{"formula": "Li2MgZrO4", "sg": "I-4m2", "case": "(100) surface, 8.4 Å film", "xc": "r²SCAN", "electron affinity [eV]": 1.2}
{"formula": "NiSi", "sg": "Pmmn", "xc": "LDA", "formation energy from the elements [eV per atom]": -0.5, "experimental value": "NiSi (Pnma): formation enthalpy = -86.1 kJ/mol (298 K)"}